Compound & Symmetry & System & measured & Method & Remark & Result \\
\hline
β-SnS & Cmcm, #63 & - & SnS (Pnma): formation enthalpy -100 kJ/mol (298 K) & r2SCAN & doubtful: it includes the strain energy of another functional's geometry & formation energy per atom -0.47 eV/atom \\
Al1 Li2 Ni1 O4 & C2/m, #12 & (001) biaxial strain, ε = +1.5% & - & PBEsol & - & average volume per atom 8.3 A^3/atom \\
Cu2 H2 Th1 & P6/mmm, #191 & - & - & PBEsol & - & average volume per atom 11.9 A^3/atom \\
1T-WS2 & - & under 1 GPa & - & LAK & doubtful: it includes the strain energy of another functional's geometry & H − H(2H, trigonal prismatic) 334.0 meV atom⁻¹ \\
BiSbSeTe2 & - & sheet & - & PBE & doubtful & electron affinity (EA) 4.32 eV \\
Ag2Ga & P-62m & - & - & PBEsol & doubtful & DOS near E_F (about ±0.2 eV) 0.298 states/eV per atom \\
Al1 Rh1 & Pm-3m, #221 & in the NiAl lattice & - & PBE & without LO-TO splitting & highest Γ-point phonon frequency 347 cm-1 \\
AuCu3Sn4 & P2/m & - & - & PBEsol & - & formation energy per atom -0.10 eV/atom \\